DFT results

Crystal, Case, Theory, Remark, Band composition (share of the assigned motion) [%]
"SiO2(101) (α-cristobalite, 4.9 single silanols/nm²)", "band of the torsion of OH bonded to Si (one mode per cell) at the reacting site after the step Hf-O-H* + ZrCl4 → Hf-O-ZrCl3* + HCl (earlier: HfCl4 binds at O-H and loses Cl as HCl, then H2O replaces the grafted group's Cl with OH, releasing HCl (three times)), 1.6 nm² cell", r²SCAN+rVV10, "the product may have lower forms; less sure, as it couples to atoms that were held", 49